Task: estimate the HSE06 result for Mg$_{4}$AsBrCl$_{4}$ (space group Amm2) (remark: doubtful: it includes the strain energy of another functional's geometry).
Answer: energy of mixing ΔE$_{mix}$ (reference states: Mg$_{4}$AsCl$_{5}$ and Mg$_{4}$AsBr$_{5}$, both in space group P$\bar{6}$2m) 1.906 meV atom⁻¹